{"formula": "Mg2ZnAs2", "sg": "P3m1, No. 156", "case": "(0001) plane strained biaxially by -1.5%", "xc": "PBEsol", "lowest zone-center optical phonon frequency (negative if imaginary) [cm-1]": 94.32, "lattice thermal conductivity at room temperature, averaged over x, y and z [W/mK]": 2.283, "lattice thermal conductivity perpendicular to the c axis at room temperature [W/mK]": 2.639, "c-axis phonon thermal conductivity κph at room temperature [W/mK]": 1.571, "directionally averaged lattice thermal conductivity at room temperature without isotope scattering [W/mK]": 2.308}
{"formula": "HfOsIrAl", "sg": "F-43m, No. 216", "xc": "PET-OMAD-S+D3(BJ) (machine-learned potential)", "lowest zone-center optical phonon frequency (negative if imaginary) [cm-1]": 180.4, "lattice thermal conductivity at room temperature, averaged over x, y and z [W/mK]": 28.98, "directionally averaged lattice thermal conductivity at room temperature without isotope scattering [W/mK]": 29.61}
{"formula": "KAgC2", "sg": "P4/mmm, No. 123", "case": "(110) in-plane biaxial strain of -2.25%, no out-of-plane cell relaxation", "xc": "HISS", "lowest zone-center optical phonon frequency (negative if imaginary) [cm-1]": 69.61}
{"formula": "Sc5AlN6", "sg": "Pmmm", "xc": "SevenNet-0 (machine-learned potential)", "lowest zone-center optical phonon frequency (negative if imaginary) [cm-1]": -139.3}
{"formula": "ordered BaZn0.5Cd1.5Ge2", "sg": "C222, No. 21", "case": "with the lattice vectors of Ba2MgCd3Ge4", "xc": "PBEsol", "lowest zone-center optical phonon frequency (negative if imaginary) [cm-1]": 20.22}
{"formula": "In3GaP3As", "sg": "Pm", "case": "-2.25% biaxial strain in the (001) plane, other dimensions held", "xc": "PET-OMAD-S+D3(BJ) (machine-learned potential)", "lowest zone-center optical phonon frequency (negative if imaginary) [cm-1]": 43.67}
{"formula": "Na2CuSiS2Se2", "sg": "Fmm2", "xc": "HSE06", "lowest zone-center optical phonon frequency (negative if imaginary) [cm-1]": 68.58}
{"formula": "BaAlGeF", "sg": "P4/nmm, No. 129", "xc": "r²SCAN", "lowest zone-center optical phonon frequency (negative if imaginary) [cm-1]": 74.43}
{"formula": "IrCuZn4", "sg": "P4/mmm", "xc": "PET-OMAD-S (machine-learned potential)", "lowest zone-center optical phonon frequency (negative if imaginary) [cm-1]": 57.47}
{"formula": "ordered InSbS1.5Se1.5", "sg": "R3m, No. 160", "case": "(0001) plane strained biaxially by +1%", "xc": "rVV10", "lowest zone-center optical phonon frequency (negative if imaginary) [cm-1]": 19.63}
{"formula": "Hf2AlC", "sg": "R-3m, No. 166", "case": "with the lattice vectors of Hf2GaC", "xc": "HSE06", "lowest zone-center optical phonon frequency (negative if imaginary) [cm-1]": 134.4}
{"formula": "beta-cristobalite silica", "sg": "I-42d, No. 122", "case": "[110], [001] shear strain component = +1.5%", "xc": "non-SCC DFTB (tight binding)", "lowest zone-center optical phonon frequency (negative if imaginary) [cm-1]": 134.2}